Q: What does PBE0-D3(BJ) on r2SCAN+rVV10 geometries give for one triplet O2 molecule in ordinary-density a-SiO₂ constructed with a bond-switching algorithm (at the bottleneck of one simulation cell, in a ring of 7 Si and 7 O, centered 2.46 Å from the nearest atom of the unperturbed glass, shortest O–O contact 2.52 Å) (remark: the same calculation in r2SCAN+rVV10 missed its lab check on average over such films; the glass is a bond-switching model; the search can miss sites where the gas takes an electron or reacts)?
A: The barrier to permeation (highest point of the easiest path through the glass, relative to the free gas) is 0.63 eV.